## NbAu (space group #67), (100) face, 5.4 Å film
HSEsol+SOC results
workfunction: 4.29 eV

## Pb$_3$SSe$_2$ (space group #15), (010) face, 6.4 Å film
r2SCAN+rVV10 results
workfunction: 4.34 eV

## ZnSn$_4$ (space group #68), (001) face, 9.8 Å film
WC results
workfunction: 4.11 eV

## Pt$_5$Cu$_2$Ga (space group #55), (100) face, 10.7 Å film
BEEF-vdW results
workfunction: 5.13 eV